| Crystal | Case | Method | Remark | Quadrupole coupling C_Q of ¹⁷O [MHz] |
|---|---|---|---|---|
| amorphous InGaZnO4 generated with a cooling rate of 270 K/ps | O atom (bonded to 2 In and 1 Zn; 3.43 Å from the defect) at interstitial H (charge -1; as H on metal; nearest metals Zn at 1.7 Å, Zn at 1.7 Å, Zn at 2.4 Å, Zn at 2.5 Å and Zn at 3.0 Å) | LAK on r²SCAN geometries | such values missed their lab check; a learned potential made the glass; usually not the lowest form at this charge | 5.16 |